* WNbS2Se2 [Cm], atomically thin sheet, thickness 1 layer: PW91 D(E) averaged from about 0.2 eV below to about 0.2 eV above EF 0.556 states/eV per atom
* MoTiTe4 [C2/m], atomically thin sheet, thickness 1 layer: DFT (LDA) D(E) averaged from about 0.2 eV below to about 0.2 eV above EF 0.719 states/eV per atom
* FeNi3, (111) surface slab, thickness ≈ 8 Å, Co substituted for the outermost Ni: DFT-r2SCAN D(E) averaged from about 0.2 eV below to about 0.2 eV above EF 0.657 states/eV per atom, largest atomic spin magnetic moment 3.064 μ_B
* SnGeSi [Ima2]: DFT-PBE D(E) averaged from about 0.2 eV below to about 0.2 eV above EF 0.087 states/eV per atom
* AlNi2Y2 (100) surface [Immm], 6.2 Å slab: DFT-PBEsol D(E) averaged from about 0.2 eV below to about 0.2 eV above EF 0.847 states/eV per atom
* Sc2OSeTe [R3m]: DFT-PBEsol D(E) averaged from about 0.2 eV below to about 0.2 eV above EF 0.172 states/eV per atom
* CoNiSi4 [I41/amd], (110) surface, 5.7 Å film: DFT-PBEsol D(E) averaged from about 0.2 eV below to about 0.2 eV above EF 0.576 states/eV per atom
* W3Ge2Si4 (001) surface [C2/m], 4.5 Å slab: rSCAN D(E) averaged from about 0.2 eV below to about 0.2 eV above EF 0.423 states/eV per atom
* MoSiC2 [P63mc], (11-20) surface, 7.8 Å film: optB88-vdW D(E) averaged from about 0.2 eV below to about 0.2 eV above EF 0.340 states/eV per atom
* FeB (001) surface [Pnma], 5.9 Å slab: DFT-PBEsol D(E) averaged from about 0.2 eV below to about 0.2 eV above EF 0.606 states/eV per atom, spin polarisation near the Fermi level -51.65 %, largest atomic spin magnetic moment 1.896 μ_B
* Nb2Ta2HfC5 (010) surface [Imm2], 4.5 Å slab: DFT-r2SCAN (remark: doubtful: the k-mesh, or the interpolation on it, may be too coarse) D(E) averaged from about 0.2 eV below to about 0.2 eV above EF 0.342 states/eV per atom
* FeZnTe2 (11-20) surface [P-3m1], 8.3 Å slab: DFT-PBE (remark: doubtful) D(E) averaged from about 0.2 eV below to about 0.2 eV above EF 0.928 states/eV per atom
* NbPSe (100) surface [Immm], 5.1 Å slab: DFT-PBEsol D(E) averaged from about 0.2 eV below to about 0.2 eV above EF 0.681 states/eV per atom
* Pd5Cu2 [C2/m], (100) surface, 5.5 Å film: DFT-PBEsol D(E) averaged from about 0.2 eV below to about 0.2 eV above EF 1.439 states/eV per atom
* ordered Sn0.5Ge0.5 (0001) surface [R-3m], d_slab = 21.5 Å, hydrogen termination: DFT (LDA) D(E) averaged from about 0.2 eV below to about 0.2 eV above EF 0.033 states/eV per atom
* Al2Sn (11-20) surface [P6222], 11.2 Å slab: DFT-PBEsol (remark: doubtful) D(E) averaged from about 0.2 eV below to about 0.2 eV above EF 0.426 states/eV per atom